DFT results

At the r2SCAN+rVV10 level, a zero-bias junction of FE Hf0.5Zr0.5O2(001) (Pca2_1) with Ti-terminated TiN(111) on both sides (8 cation planes thick, ordered alloy, rock-salt TiN strained to fit the film, abrupt single-domain model, polarization counted from cubic fluorite, with 1/2 H added for each outermost cation at its top interface, polarized away from the top interface, at the interface that the polarization points away from) (remark: not checked against measurements; the film became distorted at an interface) shows an area-normalised count of contacts from film zirconium to electrode titanium of 12.6 per nm², a shortest distance from a film zirconium atom to an electrode titanium atom of 2.82 Å, a mean separation of film Zr and electrode Ti atoms in contact across the interface of 3.41 Å, an area-normalised count of contacts from film hafnium to electrode titanium of 12.6 per nm², a shortest distance from a film hafnium atom to an electrode titanium atom of 2.99 Å and a mean separation of film Hf and electrode Ti atoms in contact across the interface of 3.44 Å.